DFT results

With PBEsol ΔSCF on r²SCAN+rVV10 geometries, we obtain for a Hf atom (in C7H12HfNO; bonded to O, N and 5 C, and to O of the surface) of the adsorbed product of the step O-Hf(C5H5)(NMe2)2* + H2O → O-Hf(C5H5)(NMe2)(OH)* + HNMe2 (earlier: HfCp(NMe2)3 binds at O-H and loses NMe2 as HNMe2) on hydroxylated α-cristobalite SiO₂(101) (single silanols, 4.9 OH/nm²) (adsorbed at an areal density of 0.61/nm²) (remark: not checked against measurements; the product may have lower forms; less sure for a transition metal in a compound) a hafnium 4f7/2 binding energy minus that of hafnium bonded to 3 nitrogen and 5 carbon atoms in gaseous HfCp(NMe2)3 of 1.29 eV.